{"compound": "wurtzite AlN", "system": "Al-site Ta, charge +1, spin 1/2, about Cs symmetry, nucleus: Al with 4 N at 1.86 to 1.90 Å, 3.2 Å from the atom with the most spin, mean of 2 alike", "method": "HSE06", "remark": "the isotropic part lacks core polarization", "²⁷Al Fermi contact coupling A_iso [MHz]": 21.7, "²⁷Al anisotropic hyperfine constant b (A∥ = a + 2b) [MHz]": 1.69}
{"compound": "θ-Al2O3", "system": "Si–Si complex (Si_Al–Si_Al), charge -1, spin 1/2, on the Al site with 4 O at a mean 1.77 Å and the Al site with 6 O at a mean 1.93 Å, about Cs symmetry, nucleus: Al with 4 O at 1.77 to 1.82 Å, 2.72 Å from the atom with the most spin, mean of 2 alike", "method": "r²SCAN on HSE06 geometries", "remark": "this charge is never the stable one; the isotropic part lacks core polarization", "²⁷Al Fermi contact coupling A_iso [MHz]": 76.7, "²⁷Al anisotropic hyperfine constant b (A∥ = a + 2b) [MHz]": 11.6}